DFT results

Conduction-band electrons in CdZnSe2 (space group Pmn2_1) was studied in r2SCAN + spin-orbit coupling, where its thermoelectric power (TEP) at 300 K with doping of 1e+18 per cubic centimetre equals -223 μV K⁻¹, its thermoelectric power (TEP) at 300 K with doping of 1e+19 per cubic centimetre equals -76 μV K⁻¹ and its thermoelectric power (TEP) at 300 K with doping of 1e+20 per cubic centimetre equals -21 μV K⁻¹. Within DFT-r2SCAN, BiZnO3 (space group R3) is found to have a vib. free energy (50 K) of 51 meV per atom, a vib. free energy (100 K) of 48 meV per atom, a vib. free energy (200 K) of 35 meV per atom, a vib. free energy (298 K) of 13 meV per atom, a vib. free energy (600 K) of -94 meV per atom and a vib. free energy (1000 K) of -293 meV per atom. Within r2SCAN and HSE06, Gd2Zn(SO4)2(TeO3)2 (space group P-1) is found to have a high-frequency relative permittivity of 3.19, an ionic dielectric constant of 6.06, an optical refractive index of 1.79, an optical anisotropy Δn of 0.099, a sub-bandgap reflectance of 0.079 and a clamped-ion polarisability of 29.4 Å³ per formula unit. Sb2S3 (space group C2/m) was studied in HSE06 + spin-orbit coupling, where its carrier concentration n = p in the undoped material at 900 K equals 4.9e+15 per cm³. Within r2SCAN+rVV10, FeIn2TeSe3 (space group P1) is found to have an ω_max of 240 cm-1, a highest zone-center longitudinal optical phonon frequency of 240 cm-1, an average phonon wavenumber of 133 cm-1, a Debye temperature from the first moment of the phonon density of states of 256 K, a width of the widest forbidden frequency range between phonon bands of 21 cm-1 and a zero-point energy of 24.8 meV per atom. CdBeSe2 (space group Cm) was studied in DFT-r2SCAN, where its ω_LO,max equals 516 cm-1. Conduction-band electrons in TlScSe2 (space group R-3m) was studied in r2SCAN + spin-orbit coupling (remark: The undoped crystal's own electrons and holes change the coefficient by 10 μV/K or more up to 10¹⁸ per cm³ at 600 K and up to 10¹⁹ at 900 K, and the second set's often at heavier doping and lower temperature too. Those values, of which some even have their sign reversed, hang on the gap, and on giving electrons and holes the same relaxation time. r2SCAN usually makes a gap too narrow. HSE06 gives these bands a gap of 0.88 eV), where its thermoelectric power (TEP) at 600 K with doping of 1e+18 per cubic centimetre equals -713 μV K⁻¹, its thermoelectric power (TEP) at 600 K with doping of 1e+19 per cubic centimetre equals -558 μV K⁻¹, its thermoelectric power (TEP) at 600 K with doping of 1e+20 per cubic centimetre equals -361 μV K⁻¹ and its thermoelectric power (TEP) at 600 K with doping of 1e+21 per cubic centimetre equals -173 μV K⁻¹. Ti2Ni2GaSb (space group I-42d) (T = 600 K) was studied in DFT-r2SCAN, where its grain-interior phonon thermal conductivity parallel to a at 100 nm grain size equals 4.6 W/m·K, its lattice thermal conductivity κ_L of an individual 100 nm crystallite along the b axis equals 4.6 W/m·K and its single-grain lattice thermal conductivity κ_l (c axis, 100 nm grain) equals 4.2 W/m·K. Within HSE06 + spin-orbit coupling, mobile holes (h⁺) in BaCuAs (space group P6_3/mmc) is found to have a thermoelectric power (TEP) at 900 K with doping of 1e+18 per cubic centimetre of 33 μV K⁻¹, a thermoelectric power (TEP) at 900 K with doping of 1e+19 per cubic centimetre of 70 μV K⁻¹ and a thermoelectric power (TEP) at 900 K with doping of 1e+20 per cubic centimetre of 146 μV K⁻¹. Within r2SCAN + spin-orbit coupling, TeSe2 (space group C2) (remark: The undoped crystal's own electrons and holes change the coefficient by 10 μV/K or more up to 10¹⁹ per cm³ at 900 K, and the second set's often at heavier doping and lower temperature too. Those values hang on the gap, and on giving electrons and holes the same relaxation time. r2SCAN usually makes a gap too narrow. HSE06 gives these bands a gap of 1.05 eV) is found to have a S (undoped, τ ∝ 1/DOS, 600 K) of -523 μV K⁻¹ and a S (undoped, τ ∝ 1/DOS, 900 K) of -317 μV K⁻¹. Electrons in Y3O3S (space group R-3) was studied in r2SCAN + spin-orbit coupling (remark: The undoped crystal's own electrons and holes change the coefficient by 10 μV/K or more up to 10¹⁸ per cm³ at 900 K, and the second set's often at heavier doping and lower temperature too. Those values hang on the gap, and on giving electrons and holes the same relaxation time. r2SCAN usually makes a gap too narrow. HSE06 gives these bands a gap of 1.39 eV), where its peak τ-scaled power factor σS²/τ at 300 K equals 6.6 ×10¹⁰ W/(m K² s), its peak τ-scaled power factor σS²/τ at 600 K equals 18 ×10¹⁰ W/(m K² s) and its peak τ-scaled power factor σS²/τ at 900 K equals 30 ×10¹⁰ W/(m K² s). Within DFT-r2SCAN, CaZr(AsO4)2 (space group I-4m2) (T = 600 K) is found to have a phonon frequency at which cumulative κ_lat reaches 50% of the total of 81 cm-1 and a phonon frequency at which cumulative κ_lat reaches 90% of the total of 207 cm-1.